We ran DFT-HSE06 on Ba3Ti3O8 (C2/m) and found that its maximum atomic magnetic moment μ_max is 0.65 Bohr magnetons, its net magnetization is 0.00 T and its energy gain of the FM state over the most stable alternative spin configuration is -33 meV per magnetic atom. When HgIn4Se3 (Pmn21, orthorhombic) is calculated with HSEsol, the volume is 31.8 A^3/atom.